Task: estimate the GGA-PBE result for Cs2HF (R-3m).
Answer: electron band mass 0.55 m₀

Q: What does r²SCAN give for Ba2SrTi3O9 (P-3m1)?
A: The electron band mass is 0.63 m₀.

Task: estimate the GGA-PBEsol result for a sheet of Hf2SnSO5.
Answer: electron band mass 0.43 m₀

Q: What does revPBE+D3(BJ) give for InGaS<sub>2</sub> (R3m)?
A: The electron band mass is 0.17 m₀.